| crystal | case | functional | result |
|---|---|---|---|
| aqueous [GeF(OH)2]⁻ | trigonal pyramidal, singlet | ωB97M-V/SMD//B3LYP-D4 with no outer waters | HOMO energy -8.435 eV; LUMO level (possibly a diffuse orbital) 1.309 eV; implicit solvation energy -272.2 kJ mol⁻¹; dipole moment (origin at the center of mass) 3.35 D |
| [Pt(SO4)(OH)2(H2O)3](aq) | octahedral, singlet, ligand bound by 1 sulfuryl O; ligand, in any protonation state: sulfate | ωB97M-V/SMD//B3LYP-D4 with no outer waters | HOMO energy -10.533 eV; LUMO level (possibly a diffuse orbital) -0.625 eV; implicit solvation energy -253.5 kJ mol⁻¹; dipole moment 21.93 D |
| Mn(C3H4N2)2(H2O)5²⁺ (aq) | pentagonal bipyramidal, sextet, ligand bound by 2 ring N, protonated at ring N ×2; ligand, in any protonation state: pyrazole | ωB97M-V/SMD//B3LYP-D4 with no outer waters | HOMO energy -9.321 eV; LUMO level (possibly a diffuse orbital) 0.482 eV; implicit solvation energy -761.7 kJ mol⁻¹; dipole moment (origin at the center of mass) 2.38 D |
| water-solvated [Ru(NH3)6(H2O)]⁴⁺ cation | capped trigonal prismatic shape, total spin S = 0 | ωB97M-V/SMD//B3LYP-D4 with no outer waters | HOMO energy -11.605 eV; LUMO level (possibly a diffuse orbital) -1.456 eV; implicit solvation energy -3187.0 kJ mol⁻¹; dipole moment (origin at the center of mass) 1.75 D |
| [Cu(C5HF6O2)(H2O)4]⁺(aq) | octahedral, doublet, ligand bound by 2 carbonyl O; ligand, in any protonation state: hexafluoroacetylacetonate | ωB97M-V/SMD//B3LYP-D4 with no outer waters | HOMO energy -9.733 eV; LUMO level (possibly a diffuse orbital) -0.890 eV; implicit solvation energy -306.3 kJ mol⁻¹; dipole moment (origin at the center of mass) 16.03 D |
| [Au(SO4)(OH)(H2O)2](aq) | square planar, singlet, ligand bound by 1 sulfuryl O; ligand, in any protonation state: sulfate | ωB97M-V/SMD//B3LYP-D4 with no outer waters | HOMO energy -10.421 eV; LUMO level (possibly a diffuse orbital) -1.583 eV; implicit solvation energy -251.0 kJ mol⁻¹; dipole moment 21.67 D |
| aqueous [Fe(C6H4O2)3]³⁻ | octahedral, sextet, ligand bound by 6 phenolic O; ligand, in any protonation state: catecholate | ωB97M-V/SMD//B3LYP-D4 with no outer waters | HOMO energy -6.777 eV; LUMO level (possibly a diffuse orbital) 0.576 eV; implicit solvation energy -1427.8 kJ mol⁻¹; dipole moment (origin at the center of mass) 0.10 D |
| [Ir(C2H8N2)(H2O)4]3+ cation in aqueous media | octahedral, singlet, ligand bound by 2 amine N; ligand, in any protonation state: ethylenediamine | ωB97M-V/SMD//B3LYP-D4 with no outer waters | HOMO energy -10.467 eV; LUMO level (possibly a diffuse orbital) 0.317 eV; implicit solvation energy -1866.6 kJ mol⁻¹; dipole moment (origin at the center of mass) 4.69 D |
| [Fe(C2H7O7P2)(H2O)5]⁺(aq) | octahedral, quintet, ligand bound by 1 phosphoryl O, protonated at alcohol O and phosphoryl O ×3; ligand, in any protonation state: 1-hydroxyethane-1,1-diphosphonate | ωB97M-V/SMD//B3LYP-D4 with no outer waters | HOMO energy -8.704 eV; LUMO level (possibly a diffuse orbital) 0.440 eV; implicit solvation energy -379.8 kJ mol⁻¹; dipole moment (origin at the center of mass) 15.88 D |
| aqueous [WOF3(OH)(H2O)]⁻ ion | distorted octahedral, S = 1/2 | ωB97M-V/SMD//B3LYP-D4 with no outer waters | HOMO energy -7.330 eV; LUMO level (possibly a diffuse orbital) 0.873 eV; implicit solvation energy -289.1 kJ mol⁻¹; dipole moment (origin at the center of mass) 6.69 D |
| [MoO(C2H6O7P2)(OH)(H2O)2](aq) | distorted octahedral, doublet, ligand bound by 2 phosphoryl O, protonated at alcohol O and phosphoryl O ×2; ligand, in any protonation state: 1-hydroxyethane-1,1-diphosphonate | ωB97M-V/SMD//B3LYP-D4 with no outer waters | HOMO energy -9.643 eV; LUMO level (possibly a diffuse orbital) -0.647 eV; implicit solvation energy -215.2 kJ mol⁻¹; dipole moment 19.34 D |
| La(C3H3O4)(H2O)8²⁺ (aq) | tricapped trigonal prismatic, singlet, ligand bound by 1 carboxyl O, protonated at carboxyl O; ligand, in any protonation state: malonate | ωB97M-V/SMD//B3LYP-D4 with no outer waters | HOMO energy -10.461 eV; LUMO level (possibly a diffuse orbital) 0.287 eV; implicit solvation energy -918.6 kJ mol⁻¹; dipole moment (origin at the center of mass) 17.06 D |
| [Y(C2H3O2)2(H2O)5]⁺(aq) | tricapped trigonal prismatic, singlet, ligand bound by 4 carboxyl O; ligand, in any protonation state: acetate | ωB97M-V/SMD//B3LYP-D4 with no outer waters | HOMO energy -10.599 eV; LUMO level (possibly a diffuse orbital) 0.466 eV; implicit solvation energy -322.6 kJ mol⁻¹; dipole moment (origin at the center of mass) 4.06 D |
| [Cu(C10H8N2)(H2O)2]⁺(aq) | distorted tetrahedral, singlet, ligand bound by 2 ring N; ligand, in any protonation state: 2,2′-bipyridine | ωB97M-V/SMD//B3LYP-D4 with no outer waters | HOMO energy -8.059 eV; LUMO level (possibly a diffuse orbital) -0.099 eV; implicit solvation energy -215.7 kJ mol⁻¹; dipole moment (origin at the center of mass) 4.45 D |
| [Fe(C4H5NO4)(H2O)3]⁺(aq) | distorted octahedral, sextet, ligand bound by 1 amine N and 2 carboxyl O; ligand, in any protonation state: iminodiacetate | ωB97M-V/SMD//B3LYP-D4 with no outer waters | HOMO energy -10.082 eV; LUMO level (possibly a diffuse orbital) -1.511 eV; implicit solvation energy -450.2 kJ mol⁻¹; dipole moment (origin at the center of mass) 10.63 D |
| aqueous [Pb(SO4)(OH)(H2O)]⁻ | distorted trigonal pyramidal, singlet, ligand bound by 1 sulfuryl O; ligand, in any protonation state: sulfate | ωB97M-V/SMD//B3LYP-D4 with no outer waters | HOMO energy -9.717 eV; LUMO level (possibly a diffuse orbital) 0.763 eV; implicit solvation energy -388.7 kJ mol⁻¹; dipole moment (origin at the center of mass) 20.87 D |